Compound	Space group	System	Functional	Lowest ω_opt(Γ) (< 0 if imaginary) [cm-1]
Sc2SbBi	No. 194	+0.5% biaxial strain parallel to (0001)	HSE06 hybrid DFT	57.49